Calculations on cubic LaNi<sub>4</sub>Cu (F-43m, no. 216) with SevenNet-0 (machine-learned potential) yield a minimum optical phonon frequency ω<sub>min</sub> at the Γ point (imaginary modes negative) of 45.84 cm-1.

Calculations on cubic Na<sub>3</sub>AuO (Pm-3m, no. 221) (ε<sub>biax</sub> = +1% in the (001) plane) with HSE06 hybrid DFT yield a calculated smallest direct gap of 1.770 eV.

With HSE06 hybrid DFT, we obtain for rhombohedral La<sub>2</sub>AgAu (R-3m, no. 166) a calculated band gap of 0.0 eV.

With RPA@r²SCAN, we obtain for MgTiTeO6 (P312) a formation energy of -2.2 eV per atom.

With r2SCAN meta-GGA, we obtain for orthorhombic Pt<sub>2</sub>Au (Immm, no. 71) an atomic volume of 16 Å³ per atom.

With AM05, we obtain for orthorhombic PtCuPSe<sub>2</sub> (Cmc2<sub>1</sub>, no. 36) a D(E) averaged from about 0.2 eV below to about 0.2 eV above E<sub>F</sub> of 0.143 states/eV per atom.

With HSE06 hybrid DFT, we obtain for tetragonal AlYPd<sub>2</sub> (P4/mmm, no. 123) (at the lattice parameters of MgYPd<sub>2</sub>) a D(E) averaged from about 0.2 eV below to about 0.2 eV above E<sub>F</sub> of 0.369 states/eV per atom and a mean Fermi speed of 7.907 10⁵ m/s.

With HSE06 hybrid DFT, we obtain for trigonal Ba<sub>3</sub>SrTa<sub>2</sub>O<sub>9</sub> (P-3m1, no. 164) (ε<sub>biax</sub> = +2.4% in the (10-10) plane) a minimum optical phonon frequency ω<sub>min</sub> at the Γ point (imaginary modes negative) of -89.58 cm-1.